At the r2SCAN+rVV10, from the optical spectrum level, Li4Zn5Si3 (P-6m2) shows a Drude plasma frequency of 5.66 eV.